First-principles data

HfCuNi [I4mm]; optPBE-vdW; V/N: 14.9 Å³/atom
V3Cr7W2 intermetallic [Immm]; r²SCAN; V/N: 12.6 Å³/atom
Al2B3N5 [I-4m2], (100)-plane biaxial strain: -2%; r²SCAN; V/N: 7.3 Å³/atom
In4GeSb2Te [I-42m]; PBEsol; V/N: 33.5 Å³/atom